First-principles data

compound; system; theory; remark; mean Br-Cu ICOHP (added Br bonded to 2 Cu) [eV]; mean Br-Cu bond order ICOBI (added Br bonded to 2 Cu)
copper (110) surface, bare before adsorption, with 1.4 × 10¹⁴ Br atoms/cm² adsorbed; 0.72 nm^2 surface supercell; r2SCAN+rVV10; from a provisional projection; -1.70; 0.26